DFT results

## ZnCd4STe4 (No. 160)
HSE06 results
calculated band gap: 1.2 eV